Simulation summary

We ran r²SCAN+U on BaMn(SO4)2 (space group R-3) (at 300 K) and found that its median phonon MFP for thermal transport is 12 nm, its median group velocity of heat-carrying phonons is 2.4 km s⁻¹ and its τ_median of heat-conducting phonons is 4.5 ps.

We ran r²SCAN+rVV10 on bismuth telluride chloride (space group P6₃mc) (T/K = 300) and found that its median phonon MFP for thermal transport is 25 nm, its median group velocity of heat-carrying phonons is 1.4 km s⁻¹ and its τ_median of heat-conducting phonons is 18 ps.

When PdP3O9 (space group P-1) (at 600 K) is calculated with r²SCAN, the median phonon MFP for thermal transport is 10 nm, the median group velocity of heat-carrying phonons is 2.8 km s⁻¹ and the τ_median of heat-conducting phonons is 3.5 ps.

We ran r²SCAN+rVV10 on copper tantalum telluride (space group P-43m) (T/K = 300) and found that its median phonon MFP for thermal transport is 83 nm, its median group velocity of heat-carrying phonons is 1.6 km s⁻¹ and its τ_median of heat-conducting phonons is 48 ps.

When CuTi2O5 (space group C2/c) (at 600 K) is calculated with r²SCAN, the median phonon MFP for thermal transport is 6.9 nm, the median group velocity of heat-carrying phonons is 3.5 km s⁻¹ and the τ_median of heat-conducting phonons is 1.7 ps.

We ran r²SCAN+rVV10 on CsYSe4 (space group P4/nbm) (at 300 K) and found that its median phonon MFP for thermal transport is 23 nm, its median group velocity of heat-carrying phonons is 2.0 km s⁻¹ and its τ_median of heat-conducting phonons is 11 ps.

When barium hexatitanate (space group P-1) (T/K = 300) is calculated with r²SCAN, the median phonon MFP for thermal transport is 27 nm, the median group velocity of heat-carrying phonons is 3.0 km s⁻¹ and the τ_median of heat-conducting phonons is 8.5 ps.

When Ba₃LaIrO₆ (space group R-3c) (T/K = 300) is calculated with r²SCAN, the median phonon MFP for thermal transport is 27 nm, the median group velocity of heat-carrying phonons is 2.3 km s⁻¹ and the τ_median of heat-conducting phonons is 11 ps.

When Al₅O₃N₃ (space group Pmm2) (T/K = 600) is calculated with r²SCAN, the median phonon MFP for thermal transport is 40 nm, the median group velocity of heat-carrying phonons is 4.7 km s⁻¹ and the τ_median of heat-conducting phonons is 7.8 ps.

When AgAlSiTe₄ (space group I-4) (T/K = 600) is calculated with r²SCAN+rVV10, the median phonon MFP for thermal transport is 37 nm, the median group velocity of heat-carrying phonons is 1.7 km s⁻¹ and the τ_median of heat-conducting phonons is 19 ps.

We ran r²SCAN on SrBiO2F (space group P21/m) (at 300 K) and found that its median phonon MFP for thermal transport is 17 nm, its median group velocity of heat-carrying phonons is 2.0 km s⁻¹ and its τ_median of heat-conducting phonons is 10 ps.

When Mg4CdTe5 (space group P3m1) (at 300 K) is calculated with r²SCAN+rVV10, the median phonon MFP for thermal transport is 68 nm, the median group velocity of heat-carrying phonons is 1.5 km s⁻¹ and the τ_median of heat-conducting phonons is 42 ps.

When MnAsS₄ (space group C2/m) (T/K = 600) is calculated with r²SCAN+rVV10, the median phonon MFP for thermal transport is 26 nm, the median group velocity of heat-carrying phonons is 3.6 km s⁻¹ and the τ_median of heat-conducting phonons is 6.0 ps.

When AuSbTe (space group C2/c) (T/K = 600) is calculated with r²SCAN+rVV10, the median phonon MFP for thermal transport is 18 nm, the median group velocity of heat-carrying phonons is 1.4 km s⁻¹ and the τ_median of heat-conducting phonons is 12 ps.

We ran r²SCAN on strontium selenate (space group P2₁/c) (T/K = 300) and found that its median phonon MFP for thermal transport is 7.9 nm, its median group velocity of heat-carrying phonons is 2.1 km s⁻¹ and its τ_median of heat-conducting phonons is 3.2 ps.

When Mg₃MoO₆ (space group R3) (T/K = 300) is calculated with r²SCAN, the median phonon MFP for thermal transport is 37 nm, the median group velocity of heat-carrying phonons is 4.1 km s⁻¹ and the τ_median of heat-conducting phonons is 7.2 ps.

When CrMoF6 (space group R-3) (at 600 K) is calculated with r²SCAN+U, the median phonon MFP for thermal transport is 16 nm, the median group velocity of heat-carrying phonons is 3.5 km s⁻¹ and the τ_median of heat-conducting phonons is 4.1 ps.

When Bi4VTe7 (space group P-3m1) (at 300 K) is calculated with r²SCAN+rVV10, the median phonon MFP for thermal transport is 25 nm, the median group velocity of heat-carrying phonons is 1.2 km s⁻¹ and the τ_median of heat-conducting phonons is 19 ps.

We ran r²SCAN on BaSrMg₂Si₂ (space group P4mm) (T/K = 600) and found that its median phonon MFP for thermal transport is 23 nm, its median group velocity of heat-carrying phonons is 2.6 km s⁻¹ and its τ_median of heat-conducting phonons is 8.6 ps.

When Sr2BiScO6 (space group P21/c) (at 600 K) is calculated with r²SCAN, the median phonon MFP for thermal transport is 25 nm, the median group velocity of heat-carrying phonons is 3.1 km s⁻¹ and the τ_median of heat-conducting phonons is 5.7 ps.

When Zn3BeSe4 (space group I-42m) (at 300 K) is calculated with r²SCAN, the median phonon MFP for thermal transport is 170 nm, the median group velocity of heat-carrying phonons is 2.3 km s⁻¹ and the τ_median of heat-conducting phonons is 58 ps.

When Ca2P2O7 (space group P21/c) (at 300 K) is calculated with r²SCAN, the median phonon MFP for thermal transport is 3.5 nm, the median group velocity of heat-carrying phonons is 2.6 km s⁻¹ and the τ_median of heat-conducting phonons is 1.3 ps.

When potassium nickel(IV) periodate (space group P312) (T/K = 600) is calculated with r²SCAN, the median phonon MFP for thermal transport is 11 nm, the median group velocity of heat-carrying phonons is 3.0 km s⁻¹ and the τ_median of heat-conducting phonons is 3.7 ps.

We ran r²SCAN on pyrite-type SnN₂ (T/K = 300) and found that its median phonon MFP for thermal transport is 250 nm, its median group velocity of heat-carrying phonons is 4.4 km s⁻¹ and its τ_median of heat-conducting phonons is 57 ps.

We ran r²SCAN on CuPtF₆ (space group Cc) (T/K = 600) and found that its median phonon MFP for thermal transport is 5.7 nm, its median group velocity of heat-carrying phonons is 1.9 km s⁻¹ and its τ_median of heat-conducting phonons is 2.9 ps.

When calcium zirconium borate (space group R-3) (T/K = 300) is calculated with r²SCAN, the median phonon MFP for thermal transport is 23 nm, the median group velocity of heat-carrying phonons is 3.4 km s⁻¹ and the τ_median of heat-conducting phonons is 5.9 ps.

When MnAlCr4S8 (space group F-43m) (at 300 K) is calculated with r²SCAN, the median phonon MFP for thermal transport is 110 nm, the median group velocity of heat-carrying phonons is 3.2 km s⁻¹ and the τ_median of heat-conducting phonons is 30 ps.

When GaAlO3 (space group R32) (at 600 K) is calculated with r²SCAN, the median phonon MFP for thermal transport is 23 nm, the median group velocity of heat-carrying phonons is 4.6 km s⁻¹ and the τ_median of heat-conducting phonons is 4.3 ps.

We ran r²SCAN+rVV10 on Rb2CuVS4 (space group Fddd) (at 600 K) and found that its median phonon MFP for thermal transport is 4.1 nm, its median group velocity of heat-carrying phonons is 1.9 km s⁻¹ and its τ_median of heat-conducting phonons is 2.2 ps.

When ordered Sn₀.₅Ge₀.₅O₂ (space group I4₁md) (T/K = 300) is calculated with r²SCAN, the median phonon MFP for thermal transport is 47 nm, the median group velocity of heat-carrying phonons is 4.0 km s⁻¹ and the τ_median of heat-conducting phonons is 10 ps.

When Ba2HfO2S2 (space group I4/mmm) (at 300 K) is calculated with r²SCAN, the median phonon MFP for thermal transport is 8.0 nm, the median group velocity of heat-carrying phonons is 2.2 km s⁻¹ and the τ_median of heat-conducting phonons is 4.4 ps.

When UVO₅ (space group Pbcm) (T/K = 600) is calculated with r²SCAN+U, the median phonon MFP for thermal transport is 12 nm, the median group velocity of heat-carrying phonons is 2.9 km s⁻¹ and the τ_median of heat-conducting phonons is 2.6 ps.